DFT results

| compound | case | functional | remark | nuclear quadrupole coupling constant C_Q of ¹⁷O [MHz] |
|---|---|---|---|---|
| non-crystalline InGaZnO4 | O atom (bonded to 1 In and 3 Zn at 1.90 to 2.18 Å), defect-free, quenched sample 8 | r²SCAN with semicore states | such values missed their lab check; a learned potential made the glass | 0.59 |